Calculated properties

monoclinic HfO2 (P21/c), interstitial Ru, net spin 1 μB at charge +3 and 2 μB at charge +2 | r²SCAN (remark: a lower electronic state was found; the spin is unsure; such values missed their lab check) | PL band width W(0 K) for electron capture by the +3 state 0.63 eV